At the r2SCAN level, a Ga atom (bonded to 4 O; 3.43 Å from the defect) at an O vacancy (charge +2; the missing O was bonded to 1 Ga and 2 Zn; nearest metals Zn at 2.1 Å, Zn at 3.1 Å, Zn at 3.3 Å, Zn at 3.4 Å and In at 3.4 Å) in amorphous InGaZnO4 of low density (5.24 g/cm³) (remark: not checked against measurements; a learned potential made the glass; includes a lasting rearrangement of the glass; without the cell's charged background, about 0.2 eV higher per unit of positive charge; with the core hole its sign may differ) shows an initial-state ΔBE(Ga 1s) vs. the Ga mean in the defect-free film of 0.51 eV and a Ga 1s binding energy shift without final-state effects, relative to the same atom in the absence of the defect of 0.31 eV.